Task: estimate the HSE06 result for Ge on Te's site in Bi3SbTe6 (R-3m) (an ordered alloy, on the 6c site with 3 Bi neighbours at a mean 3.07 Å).
Answer: shortest Ge–Te bond length, q = +4 2.75 Å, off-centre displacement of the Ge atom at charge +4 1.53 Å, shortest Ge–Bi bond length, q = -2 2.87 Å and off-centre displacement of the Ge atom at charge -2 0.26 Å